First-principles data

Compound & Symmetry & System & Method & Remark & Result \\
\hline
chromium difluoride dioxide & P2_1/c, No. 14 & point defect Nb_Cr, substituted fraction x = 1/8 & r2SCAN & - & net spin moment of the cell 1 μB; largest spin moment on one atom 0.550 μB \\
Sn4Pd3 & P-1, No. 2 & - & r2SCAN+rVV10 & - & density of states within about 0.4 eV of the Fermi level 0.360 states/eV per atom \\
ordered Ga0.125Al0.875P0.875As0.125 & Cm, No. 8 & point defect H_i^{0}, calculated in a cell of 32 atoms & r2SCAN & - & largest shift of a host atom 0.809 Å \\
lithium niobite & P6_3/mmc, No. 194 & point defect Co_Li, substituted fraction x = 1/8 & r2SCAN & - & net spin moment of the cell 2 μB; largest spin moment on one atom 1.892 μB \\
Nb3Ti3GeSi2 & - & (10-10) slab, roughly 12 angstroms thick, using the ordered phase's crystallographic axes, outermost silicon atoms replaced by tin & PBEsol & - & density of states within about 0.2 eV of the Fermi level 0.774 states/eV per atom \\
WAg2Se4 & I-42m, No. 121 & isolated sheet, 1L & vdW-DF3-opt1 & - & electron affinity 4.08 eV \\
Pt2CoW & I4/mmm, No. 139 & (100) slab, thickness t = 3.8 Å & HSE03 & - & work function 5.16 eV \\
CuPd2As & Fm-3m, No. 225 & - & r2SCAN & - & density of states within about 0.4 eV of the Fermi level 0.393 states/eV per atom \\
CuIr & P4/nmm, No. 129 & - & PET-OMat-S (machine-learned potential) & - & bulk modulus 209 GPa \\
Hf2NiGe2 & C2/m & - & r2SCAN & - & lattice constant a 9.780 Å; lattice constant b 3.920 Å; lattice constant c 9.601 Å; density 11.40 g/cm³; mean distance to the nearest neighbour 2.483 Å; β of the conventional cell 117.4 ° \\
KCO2H & Cmcm & (010) surface, 10.2 Å film & r2SCAN+D3(BJ) & - & ionization potential 6.55 eV \\
Rh3Ir & Pmmm, No. 47 & (110) slab, thickness t = 6.6 Å & r2SCAN & - & mean distance to the nearest neighbour 2.633 Å; distance between the film's outermost nuclei 4.319 Å; shortest distance between two atoms 2.612 Å \\
Mo2S3Te & C2/m & sheet, 3 layers & LDA & doubtful & electron affinity 4.03 eV \\
Bi2Zn2Ca & P-3m1, No. 164 & (11-20) slab, thickness t = 9.1 Å & PBEsol+D3(BJ) & - & electron affinity 3.28 eV \\
Co2NiSe4 & C2/m, No. 12 & (010) slab, thickness t = 3.5 Å & r2SCAN & - & density of states within about 0.2 eV of the Fermi level 0.768 states/eV per atom \\
ScCuSSe & C2/m & - & r2SCAN+D3(BJ) & - & volume 19.1 Å³/atom \\
Al9CuNiPt4 & Cm, No. 8 & point defect Va_Al^{0} (site 8 of 9), 45-atom supercell, elemental reference states & PBEsol & doubtful & formation energy 2.11 eV \\
CuAu4Pd3 & C2/m, No. 12 & point defect Va_Pd^{0} (next to 8 Au and 4 Pd), 32-atom supercell, elemental reference states & r2SCAN+SOC & doubtful: it includes the strain energy of another functional's geometry & formation energy 1.02 eV \\
FeRh4AuGa2 & P4/mmm & neutral Rh-on-Ga antisite (next to 4 Fe and 8 Rh), 32-atom cell & PBEsol & - & density of states within about 0.4 eV of the Fermi level 0.828 states/eV per atom; spin polarisation near the Fermi level 9.33 %; largest spin moment on one atom 3.103 μB \\
Sn2S3Te & P3m1 & Ge substituting for Sn (next to 3 S and 3 Te), 1 in 8 & r2SCAN+D3(BJ) & - & lattice constant a 3.724 Å; lattice constant c 12.40 Å; mean distance from the doped site to its 6 nearest neighbours 2.669 Å; change in volume per atom -1.446 % \\
Al25Te2P27 & R3m, No. 160 & far configuration & SevenNet-l3i5 (machine-learned potential) & - & interaction energy of the pair (negative for attraction) 0.073 eV \\
Sr5SSe4 & I4/mmm & neutral Sr vacancy (next to 4 S and 2 Se), 30-atom cell, from the pure elements & r2SCAN & - & formation energy 7.71 eV \\
Zr7Hf2 & P-62m, No. 189 & - & PET-OMat-S (machine-learned potential) & - & bulk modulus 91 GPa \\
AgInTe2 & I-42d & Fe substituting for In, 1 in 10 & HSE06 & - & substitution energy 1.07 eV \\
Hf2Sb & I4/mmm, No. 139 & (001) slab, thickness t = 18.9 Å & HSEsol & - & work function 4.25 eV \\
FeZr10Sb5 & C2, No. 5 & point defect Ti_Zr (6-fold site), substituted fraction x = 1/20 & SevenNet-l3i5 (machine-learned potential) & - & substitution energy -0.06 eV \\
Cu3Sn2Bi & P63/mmc & - & HISS & - & density of states within about 0.4 eV of the Fermi level 0.334 states/eV per atom \\
Al5NP3As & Imm2, No. 44 & (100) slab, thickness t = 3.8 Å & PET-OMat-S (machine-learned potential) & - & surface energy 0.65 J/m2 \\
hafnium germanate & C2/c, No. 15 & point defect Ta_Hf, substituted fraction x = 1/4 & PET-OMat-S (machine-learned potential) & - & substitution energy 3.13 eV \\
cobalt metal & Fm-3m, No. 225 & (111) slab, thickness t = 18.0 Å & PBEsol+DMFT & - & largest lasting moment of a d shell in the paramagnet 0.910 μB; largest instantaneous moment of a d shell 1.663 μB; mass enhancement of the quasiparticles 2.172 \\
CoCu & R-3m & (10-11) surface, 8.5 Å film & HSE06 & - & work function 4.40 eV \\
ordered ZrNbTa2Si1.5Ge0.5 & I4mm, No. 107 & - & MACE-MPA-0 (machine-learned potential) & - & volume 17.6 Å³/atom \\